DFT results

Cu2ZnSnS4 (Pmn21), Cl substituting for S (site 3 of 3), 1 in 16
functional: DFT (r2SCAN)
total spin moment ms of the cell: 1 μ_B
largest atomic spin magnetic moment: 0.165 μ_B